CuTa5 (space group C2/m) was studied in PBEsol, where its V/N equals 16.8 Å³ per atom.
Within PBEsol, the (100) face of BiIn3Se (space group P21/m) (thickness t = 19.5 Å) is found to have a surface energy of 0.48 J/m².
Al2CuIr (space group Cmme) was studied in r2SCAN, where its average DOS within approximately ±0.4 eV of the Fermi level equals 0.082 states/eV per atom.
Within PBEsol, BaSrMgSi2O7 (space group P21) is found to have an energy of mixing ΔE_mix (reference states: Ba2MgSi2O7 and Sr2MgSi2O7, both in space group P-421m) of 1.127 meV/atom.
Within r2SCAN, FePt2 (space group P-62m) is found to have a formation energy from the elements of -0.28 eV per atom.
Within r2SCAN, the (10-10) surface of ZrRh3Ge2 (space group P63/mmc) (7.3 Å film) is found to have a mean distance to the closest neighbouring atom of 2.502 angstrom, a z_max − z_min of the slab's atomic positions of 6.005 angstrom and a minimum nearest-neighbour distance of 2.386 angstrom.
Cd at the Ga position (site 6 of 6) in Ga6In2P7As (space group R3m) (substitution level 1/18) was studied in PBEsol, where its ΔE_sub equals 1.31 eV.
Within PBEsol, the (110) face of CrNaK2H6 (space group Fm-3m) (thickness t = 8.5 Å) is found to have a surface energy of 0.48 J/m².
Within r2SCAN, the (101) face of TlSe-type InKS2 (thickness t = 12.6 Å) is found to have a surface energy of 0.52 J/m².
Nb substituting for Mo in Hg2Mo2O7 (space group P2/c) (1 in 8) was studied in r2SCAN, where its ⟨d⟩ from the doped site to its 4 NNs equals 1.911 angstrom.
Within PBEsol, the neutral Ti vacancy (site 3 of 4) in Ti7HfN8 (space group Cmmm) (32 atoms per supercell, pure elements as reference) is found to have a defect formation energy of 3.44 eV.
Within PET-OMat-S (machine-learned potential), Sb at the Si position in MnNb2Si2 (space group P4/mbm) (substitution level 1/12) (remark: not the ground state; doubtful: the cell isn't fully relaxed) is found to have a ΔE_sub of 2.36 eV.
Within r2SCAN, Zn3S2Te (space group Imm2) is found to have an average electron effective mass of 0.16 m_e.
W at the In position (site 1 of 2) in InSb-IV (space group Cmcm) (substitution level 1/12) was studied in HISS (remark: doubtful: the cells may differ in a second way, such as a distortion that only some of them made, so their differences needn't come from the stated change), where its average DOS within approximately ±0.4 eV of the Fermi level equals 0.341 states/eV per atom.
Within LDA, PdNi7 (space group P4/mmm) is found to have an average DOS within approximately ±0.4 eV of the Fermi level of 1.567 states/eV per atom, an electron spin polarization in an energy window around E_F of -59.12 % and a maximum spin magnetic moment on a single atom of 0.682 μ_B.
Within r2SCAN, a neutral Pt vacancy in Mg4IrPtSi2 (space group P-6m2) (32-atom cell) is found to have an average DOS within approximately ±0.4 eV of the Fermi level of 0.209 states/eV per atom.
Within HSEsol, the (10-10) face of heazlewoodite-type Ni3Se2 (thickness t = 6.9 Å) is found to have a WF of 5.23 eV.
Within HSEsol, AlZn3Y4 (space group Pmmm) is found to have an average DOS within approximately ±0.4 eV of the Fermi level of 0.583 states/eV per atom.
Mo2SSe2Te (space group Cm) was studied in PET-OMAD-S+D3(BJ) (machine-learned potential), where its min. optical phonon freq. at Γ (imag. as negative) equals 30.99 cm^-1.
Within r2SCAN, a (100) film of MnPd2Ga (about 8 Å thick ({110} on the underlying tetragonal axes)) (remark: doubtful) is found to have an average DOS within approximately ±0.2 eV of the Fermi level of 0.431 states/eV per atom and an electron spin polarization in an energy window around E_F of -13.88 %.
Within PBEsol, the (001) face of Zr8Sc (space group I4/mmm) (thickness t = 6.6 Å) is found to have a WF of 3.74 eV.
Within PBEsol, WSiGe (space group Cmmm) is found to have a calculated band gap of 0.00 eV.
CrInCs2I3Cl3 (space group Fmm2) was studied in PBEsol, where its V/N equals 35.0 Å³ per atom.
Within PBEsol, the (10-10) face of CoNbP (space group P-62m) (thickness t = 20.8 Å) is found to have a calculated band gap of 0.00 eV.